Calculated properties

PBEsol ΔSCF on r2SCAN+rVV10 geometries run on silanol-terminated SiO2 (α-cristobalite, (101) face) with 4.9 single ≡Si–OH sites per nm², surface O atom (bonded to H and Si, and to Hf of the adsorbate; level with the adsorbate-free surface's top heavy atom) beside the adsorbed product of the step Hf-O-H* + SiH(NMe2)3 → Hf-O-SiH(NMe2)2* + HNMe2 (earlier: HfCl4 binds at O-H and loses Cl as HCl, then H2O replaces the grafted group's Cl with OH, releasing HCl (three times)), at a coverage of 0.61/nm² (remark: its lab check passed, but had no case like this; the product may have lower forms) finished: O 1s core-level binding energy (CLBE, from the surface's pre-adsorption vacuum level, aligned to one measured peak) = 539.39 eV, EB(O 1s) − EB(substrate O 1s) = 1.44 eV
RPBE-D3//r2SCAN+rVV10 run on benzotriazole adsorbed on Si(100)-(2×1), with one Cl on each dimer atom, coverage 0.85 per nm², intact (remark: not checked against measurements) finished: adsorption energy E_ads (negative = exothermic) = -0.39 eV
r2SCAN+rVV10 run on amorphous Al2O3 with 7.2 OH per nm², carrying the product of O-H* + Mo(NtBu)2(NMe2)2 → O-Mo(NtBu)2(NMe2)* + HNMe2, reaction Mo(NtBu)2(NMe2)* + H2 → MoH(NtBu)2* + HNMe2, 2.22 nm² cell (remark: one patch of a glass that a learned potential made; the precursor's own reaction is doubtful; the slab has a lower form) finished: zero-point energy correction to the transition-state energy relative to the separated reactants = 0.14 eV
r2SCAN-D4//PBE0-D3(BJ) run on the gas-phase reaction CH3NHCN → CH3 + NHCN finished: ΔrH(298 K) = 274.5 kJ/mol
ωB97M-V/SMD//B3LYP-D4 with no outer waters run on aqueous equilibrium [Fe(H2O)6]³⁺ + C10H12N2O8⁴⁻ ⇌ [Fe(C10H12N2O8)(H2O)]⁻ + 5 H2O, ligand, in any protonation state: ethylenediaminetetraacetate (remark: this method missed its lab check; the method's mean absolute error on like measurements is 8.1 log units; a ligand is largely a radical, so the oxidation state is only formal) finished: lg K for complex formation at 25 °C = 71.5, standard reaction Gibbs energy at 25 °C = -407.9 kJ/mol
ωB97M-V/SMD//B3LYP-D4 run on fourth intermediate in the aqueous cleavage of the Si-N bond of SiH(NH2)2-NHSiH3 (a cluster model of hydrogen-rich nitride or polysilazane) by HF, 3 further explicit waters, etchant at 1 mol/L, associative path; at this point: adduct finished: Si–N(leaving group) Wiberg bond index = 0.47, intrinsic atomic orbital partial charge on the central silicon atom = 1.57 e, IAO charge q(N) of the leaving atom = -0.98 e
PBE0-D3(BJ)/SMD//B3LYP-D4 with no outer waters run on reaction [Si(C6H5O2)(OH)3] + C6H6O2 ⇌ [Si(C6H5O2)2(OH)2] + H2O in aqueous solution, ligand, in any protonation state: catecholate (remark: not checked against measurements, and ωB97M-V/SMD's mean absolute error on binding constants is 8.1 log units) finished: decadic logarithm of Keq at 25 °C = -2.8
PBE0-D3(BJ)//ωB97X-D3(BJ) run on gas-phase oxidative addition of NH3 to RhCl3 to form RhH(NH2)Cl3 (remark: the same calculation in ωB97M-V missed its lab check on transition metals' reaction enthalpies; a ground state's spin is unsure; a species has a lower, rearranged form) finished: ΔrH(298 K) = 17.6 kJ/mol